Computed values

Q: What does PBE give for Y6NiI10 (P-1)?
A: The theoretical density is 4.70 g/cm³, the energy relative to the most stable decomposition products is -11 meV atom⁻¹ and the atomization energy per atom is 3.76 eV/atom.

Task: estimate the PBE result for cubic Ce3 Sb1 (Pm-3m, cubic) (NSP calculation).
Answer: theoretical density 8.42 g/cm³, atomization energy per atom 4.50 eV/atom and Fermi-level density of states 4.58 per eV per atom